transition-state theory on r²SCAN+rVV10 gives the reaction N-H* + HfCp(NMe2)3 → N-Hf(C5H5)(NMe2)2* + HNMe2 (HfCp(NMe2)3 = (cyclopentadienyl)tris(dimethylamido)hafnium) at a full inhibitor layer of acetylacetone (enol) (bound by Hacac + NH2* → C5H7O2* + NH3; 3.4 per nm²) on amorphous Si₃N₄ with 4.3×10¹⁴ cm⁻² NH₂ and 4.3×10¹⁴ cm⁻² NH (cell footprint 1.16 nm², gas pressure set to 10 Pa) (remark: not checked against measurements; from a constrained structure, not a true saddle; its edge-sharing tetrahedra may be unusually reactive; one patch of a glass that a learned potential made; the final products' energy is unknown; the slab has a lower form; with estimated vibrations) a common logarithm of the net per-site reaction rate in s⁻¹ at 150 °C, competition from other reactions ignored of -89.4, a common logarithm of the net per-site reaction rate in s⁻¹ at 250 °C, competition from other reactions ignored of -73.1 and a common logarithm of the net per-site reaction rate in s⁻¹ at 350 °C, competition from other reactions ignored of -62.1. HSE06 hybrid DFT gives O_i defect in amorphous Ga-Zn oxide, cation ratio Ga:Zn = 2:1 (site where it relaxes to a peroxide ion in the 0 charge state, with one O coordinated to Ga at 2.04 and 2.21 Å and the other to Zn at 1.94 Å and Ga at 2.03 Å) (remark: a learned potential made the glass; not checked against measurements, and a related check on crystals missed; a single hole may be bound too weakly; one site in one model) an E_CBM - E(-1/0) of 1.48 eV, an E_CBM - E(-2/-1) of 1.98 eV, an E(-1/0) - E_VBM of 1.83 eV and an E(-2/-1) - E_VBM of 1.32 eV. r2SCAN meta-GGA gives the Σ9 [1-10] ATGB with (5 5 11) and (1 1 13) boundary planes in Al (fcc) (remark: not checked against measurements) a single-crystal cleavage work parallel to the boundary planes of 2.18 J/m². HISS gives a Ge dangling bond (backed by three Ge) near the interface of GeO2 on Ge(001) (model 2) (0.0 Å into the Ge from interface 2) (remark: one site in one model; the same calculation in HSE06 failed its lab check on Si and SiC) an effective correlation energy U_eff at charge state 0 of 0.56 eV. LC-ωPBE-D3(BJ)/SMD//B3LYP-D4 gives the aqueous cleavage of the Si-O bond of SiH2(OSiH3)-OSiH3 (a cluster model of hydrogen silsesquioxane) by HF with H3O⁺ (3 further explicit waters, etchant at 1 mol/L, its parts already together, associative path) (remark: this method missed its lab check) a free energy of the pre-reaction complex with respect to the isolated reactants at 25 °C of 38.9 kJ mol⁻¹, a ΔG‡(TS1) relative to separated reactants (Si–F formation + 2 H transfers, 25 °C) of 66.4 kJ mol⁻¹, a Gibbs free energy of the first intermediate (adduct) relative to the separated reactants at 25 °C of 60.3 kJ mol⁻¹, a free energy of intermediate 2 (an adduct) with respect to the isolated reactants at 25 °C of 42.0 kJ mol⁻¹, a Gibbs energy ΔG at 25 °C of the third TS referenced to the separated reactants (Si–O bond rupture accompanied by 3 hydrogen transfers) of 65.7 kJ mol⁻¹ and a Gibbs free energy of the product complex relative to the separated reactants at 25 °C of 25.2 kJ mol⁻¹. ωB97X-D3(BJ) gives gaseous CH3CHFCH3 (name: 2-fluoropropane) a Hirshfeld group charge of each CH₃ of 0.03 e, a Hirshfeld charge of the CH group of 0.07 e and a net Hirshfeld charge on the F atom of -0.12 e. r²SCAN+rVV10 predicts that single Ni atom on Se-deficient freestanding monolayer 1T-HfSe₂, with a closest pair of Se atoms removed from the top and bottom surfaces (where the atom settles on the sheet) has a Ni Bader charge of -0.74 e, a shortest nickel–selenium distance of 2.37 angstrom and a shortest nickel–hafnium distance of 2.50 angstrom. r2SCAN meta-GGA predicts that self-trapped holes (a peroxide at charge +2) in amorphous InGaZnO4 of low density (4.75 g/cm³) (on atoms within a few Å of an O site at the top of the valence band, originally bonded to Zn at 1.91 Å, Zn at 1.98 Å, In at 2.06 Å) (remark: a learned potential made the glass; not checked against measurements, and a related check on crystals missed; one site in one model; the holes would rather be in the valence band) has an E_CBM - E(0/+2) of 1.81 eV and an E(0/+2) - E_VBM of -0.21 eV. transition-state theory with Eckart tunneling on ωB97M-V//ωB97X-D3(BJ) predicts that the silylation channel of the gas-phase ZrCl₄ + SiHCl₃ reaction leading to Zr(SiCl₃)Cl₃ + HCl (remark: not checked against measurements) has a log10 of the per-collision reaction probability at 100 °C in the high-pressure limit of -32.5, a log10 of the per-collision reaction probability at 200 °C in the high-pressure limit of -26.7, a log10 of the per-collision reaction probability at 300 °C in the high-pressure limit of -22.9 and a log10 of the per-collision reaction probability at 400 °C in the high-pressure limit of -20.2. transition-state theory on RPBE//r²SCAN+rVV10 predicts that the reaction Ta-O-H* + HfCl4 → Ta-O-HfCl3* + HCl (next cycle's ligand exchange; following O-H* + TaCl5 → O-TaCl4* + HCl and then O-TaCl4* + H2O → O-TaCl3(OH)* + HCl and then O-TaCl3(OH)* + H2O → O-TaCl2(OH)2* + HCl and then O-TaCl2(OH)2* + H2O → O-TaCl(OH)3* + HCl and then O-TaCl(OH)3* + H2O → O-Ta(OH)4* + HCl; the grafted Ta is bonded to one O and one OH of the surface) on hydroxylated (101) surface of α-cristobalite SiO₂, 4.9 OH nm⁻², all single silanols (surface cell area 1.63 nm²) (remark: r2SCAN+rVV10 missed its lab check on barriers; a higher saddle may lie on the way; the products lie above the transition state) has a base-10 logarithm of the rate constant (s⁻¹) at 100 °C, with the adsorbed state as the initial state of -0.9, a base-10 logarithm of the rate constant (s⁻¹) at 200 °C, with the adsorbed state as the initial state of 1.9, a base-10 logarithm of the rate constant (s⁻¹) at 300 °C, with the adsorbed state as the initial state of 3.8 and a base-10 logarithm of the rate constant (s⁻¹) at 400 °C, with the adsorbed state as the initial state of 5.1. rev-vdW-DF2 gives CH₃NH₂* → CH₃NH* + H* on the Si-terminated NiSi₂(111) surface a length of the breaking N-H bond in the transition state of 1.52 angstrom, an abs(ν_imag) at the TS, rigid slab of 1291 cm^-1, a net Bader charge of the adsorbate at the transition state of -0.54 e and a ΔE_ZPE‡ for the forward reaction of -0.22 eV. transition-state theory on rev-vdW-DF2//r²SCAN+rVV10 gives tricarbonyl(1,3-cyclohexadiene)ruthenium adsorbed on clean copper (111) surface (cell footprint 0.88 nm², gas pressure set to 10 Pa) (remark: this method missed its lab check on desorption; a lower, reacted state exists) a base-10 logarithm of the equilibrium fractional coverage of the intact adsorbate at 250 °C, without reactions of -9.1. PBE0-D3(BJ)/SMD//B3LYP-D4 predicts that the breaking of the Sc-O bond in a cluster model of Sc₂O₃, ScF₂(H₂O)-OSc(OH)₂(H₂O), on reaction with HF in the aqueous phase (3 additional explicit water molecules, 1 M etchant, pathway in which the metal first binds the incoming group) (remark: this method missed its lab check; the change with temperature is unreliable; rough, as its top isn't a saddle; the metal has fewer neighbors than in many solids, so may react far more easily than its film; the metal may hold too few waters; ωB97M-V's barriers on metals are below measured ones; forms with a further bridge, which can be much lower, were left out) has a log₁₀(k_TST/s⁻¹) per bond (80 °C, [etchant] = 1 M) of 6.6. DFT-LDA predicts that the rutile phase of TiO₂ (epitaxial (001) film, 25% of the misfit to WO₂ accommodated elastically, space group I-4, undistorted rutile axes with a ≤ b) (remark: the same calculation in r2SCAN+rVV10 missed its lab check; its symmetry isn't settled; r2SCAN+rVV10 missed a lab check of how strain shifts anatase's soft mode; undoped rutile TiO2 comes out much too soft) has a frequency of the soft mode polarized along a of 104 cm^-1, a soft TO mode frequency for E ∥ b of 104 cm^-1, a soft-mode frequency (E ∥ c) of 104 cm^-1, a fractional soft-mode contribution to ε_ion along a of 0.26, a ratio of the soft-mode dielectric strength to the ionic permittivity along b of 0.26 and a fraction of the c-axis ionic permittivity due to the soft mode of 0.99. harmonic transition-state theory on optB88-vdW//rev-vdW-DF2 predicts that the reaction TiNI* + H* → TiN* + HI* on N/Ti-terminated TiN(100) (remark: the same calculation in rev-vdW-DF2 missed its lab check on barriers; no saddle, and the path may rise further) has a base-10 logarithm of the per-site forward rate constant in s⁻¹ at 200 °C and unit coverages of -11.0, a base-10 logarithm of the per-site forward rate constant in s⁻¹ at 300 °C and unit coverages of -6.6, a base-10 logarithm of the per-site forward rate constant in s⁻¹ at 400 °C and unit coverages of -3.5 and a log10 of the reverse rate constant in s⁻¹ at 300 °C, per site at unit coverages of 13.1. HSE06 hybrid DFT gives Cr_Mo–V_S complex in free-standing monolayer 2H-MoS₂ a favored charge state with the Fermi energy at the gap centre of 0.00 e, a largest stable q (signed) of 1 e and a lowest thermodynamically stable charge state of -1 e.